Computed values

α-cristobalite SiO2(101) with 4.9 single silanols per nm², band of the bend of OH bonded to Si (2 modes per cell) at the reacting site after the step O-H* + Si(nPr)Cl3 → O-Si(nPr)Cl2* + HCl, 1.6 nm² cell | r2SCAN+rVV10 (remark: the product may have lower forms; less sure, as it couples to atoms that were held) | share of the assigned vibration in the band: 68 %